{"compound": "In-vacancy defect near the interface of pseudomorphically strained In0.5Ga0.5As on InP(001)", "system": "8.1 Å from interface 1 on the In0.5Ga0.5As side, site with 4 As neighbors", "method": "TASK", "remark": "one site in one model; shallow levels aren't counted; the defect moves or rebonds away from this site", "lowest-energy charge state with the Fermi level at the In0.5Ga0.5As valence band edge [e]": 1, "lowest-energy charge state with the Fermi level at the In0.5Ga0.5As CBM [e]": -3}